First-principles data

DFT-r2SCAN run on Sc₄BBr₅ (space group C2/m) finished: unscreened Drude plasma frequency ħω_p = 1.94 eV, lowest unscreened intraband plasma energy over electric-field directions = 0.49 eV, first (lowest) plasmon energy = 1.18 eV, interband transition threshold = 0.31 eV, photon-energy span of the clear window above the plasmon = 0.08 eV, total solar absorptance of an opaque surface = 74 %
DFT-r2SCAN run on Y₂GeSi (space group Amm2) finished: unscreened Drude plasma frequency ħω_p = 3.78 eV, lowest unscreened intraband plasma energy over electric-field directions = 1.94 eV, first (lowest) plasmon energy = 15.03 eV, total solar absorptance of an opaque surface = 52 %, visible light transmittance of a 10 nm film = 33 %, bandwidth of hyperbolic dispersion = 0.47 eV
DFT-r2SCAN run on Sr₂AgGa₄Sn₃ (space group P4̄m2) finished: unscreened Drude plasma frequency ħω_p = 4.03 eV, lowest unscreened intraband plasma energy over electric-field directions = 1.31 eV, first (lowest) plasmon energy = 12.26 eV, −ε1/ε2 at 633 nm = 0.18, total solar absorptance of an opaque surface = 38 %, visible light transmittance of a 10 nm film = 21 %
DFT-r2SCAN run on HfCuAl₅ (space group P4/mmm) finished: unscreened Drude plasma frequency ħω_p = 6.20 eV, lowest unscreened intraband plasma energy over electric-field directions = 5.53 eV, first (lowest) plasmon energy = 16.28 eV, −ε1/ε2 at 633 nm = 0.14, total solar absorptance of an opaque surface = 36 %, visible light transmittance of a 10 nm film = 21 %
DFT-r2SCAN run on In₂Ga₅Al (space group P1̄) finished: unscreened Drude plasma frequency ħω_p = 8.42 eV, lowest unscreened intraband plasma energy over electric-field directions = 7.71 eV, first (lowest) plasmon energy = 12.88 eV, −ε1/ε2 at 633 nm = 1.0, total solar absorptance of an opaque surface = 16 %, visible light transmittance of a 10 nm film = 9 %
DFT-r2SCAN run on La₂PtZn₄Ge₃ (space group P4̄m2) finished: unscreened Drude plasma frequency ħω_p = 3.76 eV, lowest unscreened intraband plasma energy over electric-field directions = 2.25 eV, first (lowest) plasmon energy = 13.57 eV, total solar absorptance of an opaque surface = 45 %, visible light transmittance of a 10 nm film = 19 %, bandwidth of hyperbolic dispersion = 0.00 eV
DFT-r2SCAN run on Sr₃PdSn₃Ge₂ (space group P6̄2m) finished: unscreened Drude plasma frequency ħω_p = 3.84 eV, lowest unscreened intraband plasma energy over electric-field directions = 3.38 eV, first (lowest) plasmon energy = 12.35 eV, −ε1/ε2 at 633 nm = 0.23, total solar absorptance of an opaque surface = 44 %, visible light transmittance of a 10 nm film = 27 %
DFT-r2SCAN run on Ti₂MoGe (space group P4/mmm) finished: unscreened Drude plasma frequency ħω_p = 3.86 eV, lowest unscreened intraband plasma energy over electric-field directions = 3.60 eV, first (lowest) plasmon energy = 19.12 eV, total solar absorptance of an opaque surface = 42 %, visible light transmittance of a 10 nm film = 16 %, bandwidth of hyperbolic dispersion = 0.00 eV
DFT-r2SCAN run on YNi2Cu3 (space group P6/mmm) finished: unscreened Drude plasma frequency ħω_p = 4.22 eV, lowest unscreened intraband plasma energy over electric-field directions = 4.05 eV, first (lowest) plasmon energy = 6.97 eV, −ε1/ε2 at 633 nm = 0.23, total solar absorptance of an opaque surface = 33 %, visible light transmittance of a 10 nm film = 24 %
DFT-r2SCAN run on Cu₆AgSn (space group P6̄m2) finished: unscreened Drude plasma frequency ħω_p = 6.48 eV, lowest unscreened intraband plasma energy over electric-field directions = 5.80 eV, first (lowest) plasmon energy = 11.69 eV, −ε1/ε2 at 633 nm = 1.8, total solar absorptance of an opaque surface = 24 %, visible light transmittance of a 10 nm film = 35 %
DFT-r2SCAN run on HfZr₄Cu (space group P4/mmm) finished: unscreened Drude plasma frequency ħω_p = 3.83 eV, lowest unscreened intraband plasma energy over electric-field directions = 3.04 eV, first (lowest) plasmon energy = 16.59 eV, −ε1/ε2 at 633 nm = 0.38, total solar absorptance of an opaque surface = 36 %, visible light transmittance of a 10 nm film = 25 %
DFT-r2SCAN run on L12 VPt₃ finished: unscreened Drude plasma frequency ħω_p = 4.69 eV, total solar absorptance of an opaque surface = 36 %, visible light transmittance of a 10 nm film = 10 %, average interband contribution to Im(ε) in the 800–2500 nm range = 42
DFT-r2SCAN run on HfPt₂Zn (space group I4/mmm) finished: unscreened Drude plasma frequency ħω_p = 2.01 eV, lowest unscreened intraband plasma energy over electric-field directions = 1.93 eV, first (lowest) plasmon energy = 14.75 eV, total solar absorptance of an opaque surface = 44 %, visible light transmittance of a 10 nm film = 17 %, bandwidth of hyperbolic dispersion = 0.00 eV
r2SCAN+rVV10 run on rock-salt LuTe (space group Fm-3m) finished: unscreened Drude plasma frequency ħω_p = 6.21 eV, first (lowest) plasmon energy = 2.66 eV, photon-energy span of the clear window above the plasmon = 0.00 eV, −ε1/ε2 at 633 nm = 0.72, total solar absorptance of an opaque surface = 40 %, visible light transmittance of a 10 nm film = 63 %
DFT-r2SCAN run on SrNiAsH (space group P4/nmm) finished: unscreened Drude plasma frequency ħω_p = 3.87 eV, lowest unscreened intraband plasma energy over electric-field directions = 0.70 eV, first (lowest) plasmon energy = 1.34 eV, photon-energy span of the clear window above the plasmon = 0.00 eV, total solar absorptance of an opaque surface = 60 %, visible light transmittance of a 10 nm film = 56 %
DFT-r2SCAN run on CaLa3In4 (space group P4/mmm) finished: unscreened Drude plasma frequency ħω_p = 3.28 eV, lowest unscreened intraband plasma energy over electric-field directions = 2.95 eV, first (lowest) plasmon energy = 11.52 eV, −ε1/ε2 at 633 nm = 0.26, total solar absorptance of an opaque surface = 40 %, visible light transmittance of a 10 nm film = 22 %
DFT-r2SCAN run on LaZn₂Ga₄ (space group Cmmm) finished: unscreened Drude plasma frequency ħω_p = 6.25 eV, lowest unscreened intraband plasma energy over electric-field directions = 3.69 eV, first (lowest) plasmon energy = 13.11 eV, −ε1/ε2 at 633 nm = 0.76, total solar absorptance of an opaque surface = 26 %, visible light transmittance of a 10 nm film = 18 %
DFT-r2SCAN run on HfRuRh₂B (space group P4/mmm) finished: unscreened Drude plasma frequency ħω_p = 3.53 eV, lowest unscreened intraband plasma energy over electric-field directions = 3.09 eV, first (lowest) plasmon energy = 13.38 eV, total solar absorptance of an opaque surface = 50 %, visible light transmittance of a 10 nm film = 24 %, bandwidth of hyperbolic dispersion = 0.00 eV
DFT-r2SCAN run on V₂Ru₃Pd₃ (space group Pmmm) finished: unscreened Drude plasma frequency ħω_p = 4.65 eV, lowest unscreened intraband plasma energy over electric-field directions = 3.72 eV, first (lowest) plasmon energy = 9.26 eV, −ε1/ε2 at 633 nm = 0.26, total solar absorptance of an opaque surface = 28 %, visible light transmittance of a 10 nm film = 7 %
DFT-r2SCAN run on La₂Ag₃Al₅ (space group P4̄m2) finished: unscreened Drude plasma frequency ħω_p = 3.71 eV, lowest unscreened intraband plasma energy over electric-field directions = 2.98 eV, first (lowest) plasmon energy = 12.15 eV, −ε1/ε2 at 633 nm = 0.24, total solar absorptance of an opaque surface = 36 %, visible light transmittance of a 10 nm film = 19 %
DFT-r2SCAN run on Mg₅Ga (space group Amm2) finished: unscreened Drude plasma frequency ħω_p = 6.55 eV, lowest unscreened intraband plasma energy over electric-field directions = 6.11 eV, first (lowest) plasmon energy = 11.62 eV, −ε1/ε2 at 633 nm = 2.2, total solar absorptance of an opaque surface = 13 %, visible light transmittance of a 10 nm film = 18 %
DFT-r2SCAN run on La₆RhIr₂Pt (space group R3) finished: unscreened Drude plasma frequency ħω_p = 2.37 eV, first (lowest) plasmon energy = 10.67 eV, total solar absorptance of an opaque surface = 48 %, visible light transmittance of a 10 nm film = 31 %, bandwidth of hyperbolic dispersion = 0.00 eV, average interband contribution to Im(ε) in the 800–2500 nm range = 32
r2SCAN+rVV10 run on La₆P₃Se₂S (space group C2/m) finished: unscreened Drude plasma frequency ħω_p = 4.01 eV, lowest unscreened intraband plasma energy over electric-field directions = 3.82 eV, first (lowest) plasmon energy = 1.55 eV, photon-energy span of the clear window above the plasmon = 0.58 eV, total solar absorptance of an opaque surface = 57 %, visible light transmittance of a 10 nm film = 74 %
DFT-r2SCAN run on DyAlGe (space group Cmcm) finished: unscreened Drude plasma frequency ħω_p = 4.22 eV, lowest unscreened intraband plasma energy over electric-field directions = 3.37 eV, first (lowest) plasmon energy = 15.61 eV, total solar absorptance of an opaque surface = 45 %, visible light transmittance of a 10 nm film = 21 %, bandwidth of hyperbolic dispersion = 0.00 eV
DFT-r2SCAN run on Y2RhZn (space group Amm2) finished: unscreened Drude plasma frequency ħω_p = 3.34 eV, lowest unscreened intraband plasma energy over electric-field directions = 2.82 eV, first (lowest) plasmon energy = 13.02 eV, −ε1/ε2 at 633 nm = 0.26, total solar absorptance of an opaque surface = 38 %, visible light transmittance of a 10 nm film = 30 %
DFT-r2SCAN run on Pd4CuSn (space group C2/m) finished: unscreened Drude plasma frequency ħω_p = 6.04 eV, lowest unscreened intraband plasma energy over electric-field directions = 5.33 eV, −ε1/ε2 at 633 nm = 0.56, total solar absorptance of an opaque surface = 34 %, visible light transmittance of a 10 nm film = 31 %, bandwidth of hyperbolic dispersion = 0.00 eV
DFT-r2SCAN run on ZrGa (space group I4₁/amd) finished: unscreened Drude plasma frequency ħω_p = 3.25 eV, lowest unscreened intraband plasma energy over electric-field directions = 2.16 eV, first (lowest) plasmon energy = 15.89 eV, total solar absorptance of an opaque surface = 49 %, visible light transmittance of a 10 nm film = 32 %, bandwidth of hyperbolic dispersion = 0.00 eV
DFT-r2SCAN run on Pd5Sn (space group Cmme) finished: unscreened Drude plasma frequency ħω_p = 3.81 eV, lowest unscreened intraband plasma energy over electric-field directions = 3.70 eV, −ε1/ε2 at 633 nm = 0.53, total solar absorptance of an opaque surface = 33 %, visible light transmittance of a 10 nm film = 25 %, bandwidth of hyperbolic dispersion = 0.00 eV
DFT-r2SCAN run on YPt2Si (space group Cmcm) finished: unscreened Drude plasma frequency ħω_p = 3.75 eV, lowest unscreened intraband plasma energy over electric-field directions = 3.04 eV, first (lowest) plasmon energy = 17.10 eV, total solar absorptance of an opaque surface = 51 %, visible light transmittance of a 10 nm film = 24 %, bandwidth of hyperbolic dispersion = 0.00 eV
DFT-r2SCAN run on Mg2InSn2 (space group P4/mbm) finished: unscreened Drude plasma frequency ħω_p = 6.03 eV, lowest unscreened intraband plasma energy over electric-field directions = 4.50 eV, first (lowest) plasmon energy = 12.21 eV, −ε1/ε2 at 633 nm = 0.74, total solar absorptance of an opaque surface = 23 %, visible light transmittance of a 10 nm film = 11 %
DFT-r2SCAN run on Ba₂Pd₂In (space group Fdd2) finished: unscreened Drude plasma frequency ħω_p = 2.25 eV, lowest unscreened intraband plasma energy over electric-field directions = 1.93 eV, first (lowest) plasmon energy = 8.78 eV, −ε1/ε2 at 633 nm = 0.40, total solar absorptance of an opaque surface = 45 %, visible light transmittance of a 10 nm film = 39 %
DFT-r2SCAN run on Pd₅AuIn₂ (space group Pbam) finished: unscreened Drude plasma frequency ħω_p = 4.53 eV, lowest unscreened intraband plasma energy over electric-field directions = 4.20 eV, −ε1/ε2 at 633 nm = 0.44, total solar absorptance of an opaque surface = 37 %, visible light transmittance of a 10 nm film = 21 %, bandwidth of hyperbolic dispersion = 0.00 eV